- lead hafnium niobium oxide (Pb3HfNb2O9) (Cmmm, No. 65), +1% axial strain in the [010] direction: SevenNet-0 (machine-learned potential) E(ε) − E(0) 0.538 meV per atom, uniaxial stress (tension positive) 1.219 GPa
- W-Co-Cu-Al compound W2Co2CuAl3 (Pmmm, No. 47), under an applied pressure of 4 GPa: DFT (PBE) length of lattice vector a 3.618 angstrom, lattice constant b 3.974 angstrom, unit-cell edge length c 7.336 angstrom, mass density 9.920 g/cm^3, mean nearest-neighbor separation 2.557 angstrom, shortest W–neighbor distance in the first coordination shell 2.551 angstrom
- SnSi7 (Amm2): DFT-LDA lowest ω_opt(Γ) (< 0 if imaginary) 64.47 cm⁻¹
- YTaCu2Si4 (P4mm): MACE-MPA-0 (machine-learned potential) V/N 15.8 Å^3/atom
- Ru-Co-Al compound Ru3Co2Al5 (C2/m, No. 12): PET-OMat-S (machine-learned potential) formation enthalpy -0.63 eV atom⁻¹
- HfZrO4 (Cmmm): DFT-LDA (remark: doubtful: it includes the strain energy of another functional's geometry) formation enthalpy -3.80 eV atom⁻¹
- AlGaN2 (P3m1): DFT (PBEsol) calculated minimum vertical band gap 2.849 eV
- SnGeSe4 (P-421m): MACE-MPA-0+D3(BJ) (machine-learned potential) lowest ω_opt(Γ) (< 0 if imaginary) -60.12 cm⁻¹